First-principles data

gaseous Ni(CO)3(N2), name: tricarbonyl(dinitrogen)nickel
functional: ωB97M-V without VV10//ωB97X-D3(BJ)
remark: not checked against measurements
mean static electronic polarisability: 13.0 Å3

Pt in place of one Ru atom 0.8 Å below the stepped Ru(10-15) surface
functional: rev-vdW-DF2
remark: this method missed its lab check on pure metals
Pt-for-Ru substitution energy vs. solid platinum and ruthenium: -0.51 eV
segregation energy relative to the equivalent site 3.9 Å below the surface (negative if this site is favored): -0.50 eV

low-cristobalite SiO2(101) with 4.9 F per nm², ligand transfer F* + HI → I* + HF, which hands I to a top Si atom (originally bonded to 3 O and 1 F), 1.63 nm² cell
functional: RPBE//r2SCAN+rVV10
remark: not checked against measurements
E_ads before reaction (negative = bound): 0.11 eV
overall reaction energy, separated reactants to separated products: 0.77 eV
ΔE from separated reactants to adsorbed products, prior to desorption: 0.83 eV
E_des(product): -0.06 eV

Mg at the Σ9 (221)[1-10] symmetric tilt grain boundary in fcc Cu, one solute atom per 0.77 nm²
functional: RPBE
remark: only its sign in r2SCAN was checked against measurements
free-surface minus interface segregation energy per solute atom (Rice-Wang, negative = embrittling), with the solute at its as-cleaved surface site: -0.06 eV

low-density a-InGaZnO4 (ρ = 5.24 g/cm³), O atom (bonded to 2 In and 2 Zn at 2.02 to 2.15 Å), defect-free, quenched sample 5
functional: LAK on r2SCAN geometries
remark: such values missed their lab check; a learned potential made the glass
C_Q(¹⁷O): 1.34 MHz

4H-SiC, complex of interstitial O and interstitial F, in its lowest form at each charge
functional: DD-r2SCAN
remark: not checked against measurements
minimum principal component of the elastic dipole tensor, charge state +1, Fermi level at the valence band maximum (positive for expansion): 15.9 eV
intermediate principal component of the defect elastic dipole in charge state +1, Fermi energy at the valence-band maximum, positive for a defect that expands the host: 19.9 eV
largest principal value of the elastic dipole tensor in charge state +1 with the Fermi level at the VBM (positive for lattice expansion): 36.5 eV

gas-phase dissociation CH2=CMeCOOMe⁺ → CH3C(CH2)CO2⁺ (as loosely held pieces) + CH3, parent molecule: methyl methacrylate
functional: ωB97M-V//ωB97X-D3(BJ)
remark: not checked against measurements
dissociation energy D_0: 3.37 eV

the gas-phase dissociative ionization e⁻ + GeH3(iBu) → GeH2(iBu)⁺ + H + 2 e⁻
functional: ωB97M-V//ωB97X-D3(BJ)
remark: not checked against measurements
thermodynamic threshold energy at 0 K: 10.38 eV

loss of one Br atom from adsorbed MoOBr to the Mo(111) surface, leaving MoO* and Br*
functional: harmonic transition-state theory on RPBE//rev-vdW-DF2
log10 k_f(200 °C) in s⁻¹: 8.6
log10 k_f(300 °C) in s⁻¹: 9.4
log10 k_f(400 °C) in s⁻¹: 9.9
log10 k_b (s⁻¹ per site, unit coverages) at 300 °C: 7.6

the reaction Ti(C2H5)Cl3* → Ti(C2H4)Cl3* + H* on Al-terminated Al3Ti(110)
functional: optB88-vdW//rev-vdW-DF2
remark: the same calculation in rev-vdW-DF2 missed its lab check; the program warned about an electronic state; further bonds break past the saddle
intrinsic activation energy of the surface step, from the adsorbed reactant: 0.91 eV

O vacancy with added F near the interface of amorphous HfO2 on monolayer MoS2, 1.1 Å into the amorphous HfO2 from interface 1
functional: HSE06+D3(BJ)
remark: one site in one model; the defect moves or rebonds away from this site; a lower structure may be missing; not checked against measurements
binding energy (positive if bound) relative to a free F atom (Fermi level at the VBM of monolayer MoS2): 3.21 eV
binding energy (positive if bound) relative to a free F atom (Fermi level at mid-gap of monolayer MoS2): 4.27 eV
binding energy (positive if bound) relative to a free F atom (Fermi level at the CBM of monolayer MoS2): 5.33 eV

polar o-HfO2 with 6.25% of the cations replaced by Er and 1.56% of the O sites left vacant as compensation, (001) film at +2% biaxial strain, one quasi-random Hf30Er2O63 cell, single domain, axis 1 the long one and 3 along the polarization as counted from fluorite
functional: PBEsol
remark: not checked against measurements
C44: 80 GPa
C55: 63 GPa
C66: 98 GPa

hexagonal GaN, Ga antisite on the N site, charge +1, spin 3/2, about C3v symmetry, nucleus: Ga with 4 N at 1.92 to 1.95 Å, 4.99 Å from the atom with the most spin, mean of 6 alike
functional: r2SCAN on HSE06 geometries
C_Q(⁶⁹Ga): -7.64 MHz
spin density integrated over the atom's Voronoi cell: 0.008 electrons

gas-phase reaction ZnMe(OiPr) → ZnHMe + Me2CO
functional: r2SCAN-D4//PBE0-D3(BJ)
remark: not checked against measurements
one-step enthalpy of the transition state relative to the reactants at 298 K: 119.6 kJ/mol

amorphous ternary oxide containing indium and zinc in a mole ratio of 1 to 3, Zn atom (bonded to 4 O at 1.93 to 1.98 Å), defect-free, quenched sample 4
functional: r2SCAN
remark: such values missed their lab check; a learned potential made the glass
QCC C_Q for Zn-67: 17.1 MHz
EFG asymmetry parameter η: 0.74

tetragonal WSi2 (I4/mmm), randomly placed W atoms on Si sites, 5.8 per 100 lattice sites, or 9% of the Si sites
functional: r2SCAN on PBEsol geometries
approximate W share of the projected DOS at the Fermi level: 86 %
approximate Si share of the projected DOS at the Fermi level: 14 %

amorphous indium gallium zinc oxide with an atomic ratio of In:Ga:Zn = 1:1:4, O atom (bonded to 2 In and 1 Zn; 3.76 Å from the defect) at interstitial H (charge -1; as a hydroxyl; nearest metals Zn at 2.2 Å, Zn at 2.3 Å, In at 2.5 Å, Zn at 2.7 Å and Zn at 2.9 Å)
functional: r2SCAN
remark: such values missed their lab check; a learned potential made the glass; metals trap two of the electrons, and in HSE06 such forms are almost never as stable as charge +1; includes a lasting rearrangement of the glass
C_Q(¹⁷O): 4.49 MHz
EFG asymmetry parameter η: 0.84

monoclinic AlAu (P21/m), randomly placed Al atoms on Au sites, 6.0 per 100 lattice sites, or 12% of the Au sites
functional: r2SCAN on PBEsol geometries
remark: the perfect host distorts too; a cell changed shape, which a film might not allow
electronic density of states at the Fermi energy, N(E_F): 0.22 states/(eV atom)

tetragonal TiBaO3 (P4mm), In-for-Ba substitution, with the pure elements as reservoirs
functional: r2SCAN with HSE06 band edges
remark: the perfect host is probably unstable at 0 K; not checked against measurements
formation energy with the Fermi level at midgap: 4.54 eV
energetically most favorable charge state, Fermi level halfway between VBM and CBM: 1 e

rock-salt MgO, B-for-Mg substitution, neutral, 1 unpaired electron, B relaxed off the site, 1e20 defects/cm³
functional: HSE06 (partly with r2SCAN force constants) + T-matrix and Boltzmann transport
remark: the same calculation in r2SCAN missed its lab check; leaves out scattering by the defect's spin or reorientation
k_L (T = 200 K): 61.1 W m⁻¹ K⁻¹
k_L (T = 400 K): 31.2 W m⁻¹ K⁻¹
k_L (T = 600 K): 20.8 W m⁻¹ K⁻¹

isolated neutral Tc–Bi atom pair, lowest electronic state found, relative to the separate atoms
functional: scalar-relativistic PBE0
remark: not checked against measurements
potential energy of interaction with the atoms 0.4 Å apart: 8052.1 eV
potential energy of interaction with the atoms 0.45 Å apart: 5630.0 eV
potential energy of interaction with the atoms 0.5 Å apart: 4053.9 eV
potential energy of interaction with the atoms 0.6 Å apart: 2256.8 eV
potential energy of interaction with the atoms 0.7 Å apart: 1311.9 eV
potential energy of interaction with the atoms 0.8 Å apart: 778.7 eV

Ta(NH)F adsorbed on N-terminated ε-TaN(10-11)
functional: rev-vdW-DF2
minimum bond length from adsorbed-species tantalum to surface nitrogen: 2.06 Å
shortest Ta-Ta bond length at the adsorbate/surface interface: 2.79 Å
minimum bond length from adsorbed-species nitrogen to surface tantalum: 2.16 Å
Ta-F bond length of the adsorbed species: 1.90 Å
Ta-N bond length of the adsorbed species: 2.02 Å
N-H bond length of the adsorbed species: 1.03 Å

orthorhombic PtLa (Cmcm)
functional: LAK
remark: not checked against measurements
A_FS (sum of spin-up and spin-down): 27.6 Å⁻²
mean Fermi velocity v_F: 6.39 ×10⁵ m/s
electronic density of states at the Fermi energy, N(E_F): 0.734 states/(eV atom)

fluorinated β-Ga2O3(010), with 11.6 F per nm², ligand transfer F* + Al(CH3)3 → CH3* + AlF(CH3)2, which hands CH3 to a top Ga atom (originally bonded to 3 F and 2 O; already with 2 CH3 in place of as many F; already 2.8 Å from its original site), 1.37 nm² cell
functional: rev-vdW-DF2//r2SCAN+rVV10
remark: r2SCAN+rVV10 missed its lab check on barriers; a barrierless path may exist; a higher saddle may lie on the way; a lower path may exist; a surface atom is also pulled from its site; other bonds change too; the surface is metastable, as it has a lower form
E_a,overall (largest rise from any state to a later one, incl. desorption): 0.93 eV

hydrogenated amorphous carbon (a-C:H, 36 at.% H, C96H54 cell), one H2 molecule, at one cell's bottleneck, centred 1.87 Å from the nearest atom of the undisturbed glass, closest contact H to H 1.81 Å
functional: transition-state theory on r2SCAN+rVV10
remark: this method missed its lab check on average over such films; the glass is a bond-switching model; uncertain by an order of magnitude or more; a real film may be far more permeable
base-10 logarithm of the gas permeability of that cell in mol/(m·s·Pa) at 25 °C in the dilute limit: -19.6
base-10 logarithm of the gas permeability of that cell in mol/(m·s·Pa) at 200 °C in the dilute limit: -16.9
base-10 logarithm of the gas permeability of that cell in mol/(m·s·Pa) at 400 °C in the dilute limit: -15.5

a-Si3N4 with 4.3 NH2/nm² and 4.3 NH/nm², reaction [C5H7O2]* + HfCl4 → Cl* + [C5H7O2]HfCl3 at a full inhibitor layer of acetylacetone (enol) (bound by Hacac + NH2* → C5H7O2* + NH3; 3.4 per nm²), 1.16 nm² cell, gas at 10 Pa
functional: transition-state theory on rev-vdW-DF2//r2SCAN+rVV10
remark: not checked against measurements; its edge-sharing tetrahedra may be unusually reactive; one patch of a glass that a learned potential made; the slab has a lower form; with estimated vibrations
log10 of the net rate per site in s⁻¹ at 150 °C, for this reaction in the absence of competing ones: -24.8
log10 of the net rate per site in s⁻¹ at 250 °C, for this reaction in the absence of competing ones: -19.7
log10 of the net rate per site in s⁻¹ at 350 °C, for this reaction in the absence of competing ones: -16.8

diamond cubic Si, complex of interstitial O and interstitial H, charge 0, spin 1/2, about Cs symmetry, nucleus: Si with 4 Si at 2.34 to 2.36 Å, 5.67 Å from the atom with the most spin
functional: HSE06
remark: this charge is never the stable one; probably depends on the cell's size; the isotropic part lacks core polarization
isotropic hyperfine constant a(²⁹Si): -23.4 MHz
anisotropic part b of the silicon-29 hyperfine interaction (where A∥ = a + 2b): -0.46 MHz

CaF2 (Fm-3m), La on Ca's site, with the pure elements as reservoirs
functional: rev-vdW-DF2 with HSE06 band edges
remark: not checked against measurements
formation energy with the Fermi level at midgap: -1.13 eV
energetically most favorable charge state, Fermi level halfway between VBM and CBM: 1 e

gas-phase reaction WO2Cl2 + H2O → WO2Cl(OH) + HCl
functional: transition-state theory on ωB97M-V//PBE0-D3(BJ)
remark: not checked against measurements; the barrier from the reactants' complex may be much higher
log10 of the reaction frequency per molecule (s⁻¹) in 100 Pa of co-reactant at 200 °C: -1.9
log10 of the reaction frequency per molecule (s⁻¹) in 100 Pa of co-reactant at 300 °C: -1.1
log10 of the reaction frequency per molecule (s⁻¹) in 100 Pa of co-reactant at 400 °C: -0.5

gaseous Mn(CO)5, name: pentacarbonylmanganese
functional: ωB97M-V//ωB97X-D3(BJ)
remark: not checked against measurements; far from the other functionals
vertical ionization potential: 7.48 eV

dissociative electron attachment to gas-phase PbOCl yielding Cl⁻ and PbO
functional: r2SCAN-D4//ωB97X-D3(BJ)
remark: not checked against measurements
thermodynamic threshold energy at 0 K: -1.47 eV

free-standing (010) slab of polar orthorhombic (Pca21) HfO2 with 6 cation layers, polar axis c, bare
functional: r2SCAN+rVV10
remark: not checked against measurements
CN_eff (cation layer 1 from the surface, two-face average): 5.4
CN_eff (cation layer 2 from the surface, two-face average): 6.8
CN_eff (cation layer 3 from the surface, two-face average): 6.9